DFT results

Calculations on yttrium indium oxide (Y6In3O2) (I4/mmm) with MS-PBEl (remark: doubtful: it includes the strain energy of another functional's geometry) yield a formation enthalpy of -1.4 eV atom⁻¹.